First-principles data

trigonal LaZrBiO6 (No. 149) by MACE-MPA-0 (machine-learned potential) -> bulk modulus B 115 GPa
KAgTe (P-6m2) by PBEsol -> bulk modulus B 28 GPa
rhombohedral Eu<sub>3</sub>Sn<sub>2</sub>Se<sub>2</sub>Te<sub>3</sub> (R3m) by MACE-MPA-0 (machine-learned potential) -> bulk modulus B 39 GPa
orthorhombic Cs<sub>2</sub>Ni<sub>4</sub>Se<sub>3</sub>S (Amm2) by SevenNet-l3i5 (machine-learned potential) (remark: doubtful: it relaxed to a cell whose proportions differ from the given one's by over 8%) -> bulk modulus B 35 GPa
orthorhombic BaPt<sub>3</sub>O<sub>6</sub> (Cmmm) by PET-OMAD-S (machine-learned potential) -> bulk modulus B 185 GPa
orthorhombic AgCuAl<sub>2</sub> (Cmme) by PET-MAD-S 1.6 (machine-learned potential) -> bulk modulus B 100 GPa
trigonal HfZrSe<sub>2</sub>Te<sub>2</sub> (P-3m1) by HSE06+D3(BJ) -> bulk modulus B 39 GPa
tetragonal CsCd<sub>4</sub>P<sub>3</sub> (P4/mmm) by PBEsol -> bulk modulus B 33 GPa
rhombohedral CdZn<sub>4</sub>S<sub>2</sub>Se<sub>3</sub> (R3m) by PBEsol -> bulk modulus B 66 GPa
monoclinic Ti<sub>6</sub>Al<sub>3</sub>CN<sub>2</sub> (Cm) by HSE06 -> bulk modulus B 163 GPa
HfNb (P21/m) by PBEsol -> bulk modulus B 136 GPa
orthorhombic Sr<sub>2</sub>Ag<sub>2</sub>Al (Immm) by HSE06 -> bulk modulus B 37 GPa
tetragonal TaNi (P4/mmm) by PBEsol -> bulk modulus B 226 GPa
rhombohedral Mg<sub>2</sub>PtZn<sub>3</sub> (R-3m) by HSE06 -> bulk modulus B 95 GPa
WAg3 (Pmmm) by HSE06 -> bulk modulus B 134 GPa
trigonal ZrGe<sub>2</sub>O<sub>6</sub> (P-31m) by PET-OMAD-S (machine-learned potential) -> bulk modulus B 220 GPa